Computed values

Calculations on an Au atom occupying a Fe lattice site (Au_Fe) in L12-ordered PtFe3 (1 out of 24) with GGA-PBEsol yield an average DOS within approximately ±0.4 eV of the Fermi level of 1.198 states/eV per atom, a spin polarization near E_F of -28.65 % and a largest atomic spin magnetic moment of 2.732 μ_B.
With rVV10, we obtain for Sn2ZrS2Se4 [Cm] a ΔH_f of -0.68 eV/atom.
With HSE, we obtain for a Zn atom occupying a Tl lattice site (Zn_Tl) (9-fold site) in Tl9GdTe6 [I4/m] (1 out of 18) a calculated widest band gap in the vicinity of the Fermi level of 0.331 eV and a calculated energy gap between occupied and unoccupied states of 0.000 eV.
Calculations on a Si atom occupying an Al lattice site (Si_Al) in AlZrHf2 [P4/mmm] (1 out of 8) with r2SCAN+SOC yield a substitution energy E_sub of -0.13 eV.
Calculations on chalcopyrite AgGaSe2 [I-42d] with HISS yield a calculated widest band gap in the vicinity of the Fermi level of 1.927 eV and a calculated energy gap between occupied and unoccupied states of 1.927 eV. In the lab, AgGaSe2 (I-42d) shows a band gap of 1.8 eV (chalcopyrite, 298 K).
Calculations on AlGaInMn3 [Pm] with GGA-PBEsol yield a magnetic moment of 1.24 μ_B/atom.
With DD-r2SCANH, we obtain for a neutral vacancy on the Cl sublattice (V_Cl) (site 1 of 2) in TlLiNa2Cl6 [R3] (40-atom simulation cell) a calculated energy gap between occupied and unoccupied states of 2.744 eV, a net μ_spin per cell of 1 μ_B and a largest atomic spin magnetic moment of 0.361 μ_B.
Calculations on a (11-20)-oriented surface of ZnCo2ScGe2 [P-3m1] (5.9-Å-thick slab) with GGA-PBEsol yield an E_surf of 1.78 J/m^2.
Calculations on Ca2Ag [Pnma] with optPBE-vdW yield an average DOS within approximately ±0.4 eV of the Fermi level of 0.841 states/eV per atom.
With GGA-PBEsol, we obtain for a neutral Sn vacancy in Au3In4Sn2 [P-3m1] (36-atom cell) an average DOS within approximately ±0.4 eV of the Fermi level of 0.369 states/eV per atom.
With r²SCAN, we obtain for the (001) surface of Zr2CuSi4 [Cmcm] (5.5 Å film) an average DOS within approximately ±0.2 eV of the Fermi level of 0.521 states/eV per atom.
Calculations on a neutral vacancy on the Mg sublattice (V_Mg) (site 2 of 2) in ZnSn3Mg2O6 [Pm] (24-atom simulation cell) with DD-r2SCANH yield a calculated widest band gap in the vicinity of the Fermi level of 1.734 eV and a calculated energy gap between occupied and unoccupied states of 1.734 eV.
With HSE12s, we obtain for a Nb atom occupying a Ta lattice site (Nb_Ta) in a sheet of TaHf2SSe5 (1 out of 5) (remark: doubtful) an electron work function of 5.00 eV.
Calculations on Ni6SnMn [Fm-3m] with rSCAN (remark: doubtful: it includes the strain energy of another functional's geometry) yield a ΔH_f of -0.14 eV/atom.
Calculations on La2Mg5Ca [I4/mmm] with PET-OMAD-S (machine-learned potential) yield a Hill-averaged shear modulus G_H of 15.53 GPa, a Hill Young's modulus E_H of 40.13 GPa, a C11 of 51.53 GPa, a C12 of 14.23 GPa, a C13 of 29.19 GPa and a C33 of 41.32 GPa.
With HSE, we obtain for a (10-10)-oriented surface of Zn3Mg6Sr2 [P-62m] (7.4-Å-thick slab) (remark: doubtful: it includes the strain energy of another functional's geometry) an E_surf of 0.68 J/m^2.
With r²SCAN, we obtain for LaBaAsSe [R3m] a V/N of 33.2 Å³ per atom.
Calculations on Se substituting for N in HfN [P63/mmc] (1 in 24) with HSE (remark: doubtful: it includes the strain energy of another functional's geometry) yield a substitution energy E_sub of 4.78 eV.
With vdW-DF-C09, we obtain for a Ge atom occupying a Tl lattice site (Ge_Tl) in Pt2Tl2O7 [Fd-3m] (1 out of 8) a calculated widest band gap in the vicinity of the Fermi level of 0.620 eV and a calculated energy gap between occupied and unoccupied states of 0.000 eV.
Calculations on a Te atom occupying a Cl lattice site (Te_Cl) (site 2 of 2) in Fr2AsCl5 [I4mm] (1 out of 20) with N12 yield a net μ_spin per cell of 1 μ_B and a largest atomic spin magnetic moment of 0.412 μ_B.
With r²SCAN, we obtain for SnPt9Mn2 [P4/mmm] a lattice parameter a of 3.952 angstrom and a lattice parameter c of 11.84 angstrom.
Calculations on a (110)-oriented surface of AlPtTa [F-43m] (6.4-Å-thick slab) with r²SCAN (remark: doubtful) yield an electron work function of 4.45 eV.
With PBEsol+DMFT, we obtain for Nb2Pt3 [Fmmm] a maximum PM-phase persistent d-shell moment of 0.121 μ_B, a largest unscreened (instantaneous) d-shell local moment of 1.719 μ_B and a quasiparticle mass enhancement 1/Z of 1.066.
With rVV10, we obtain for ZrGeSeTe3 [Cmc21] an effective mass of electrons of 0.40 m0.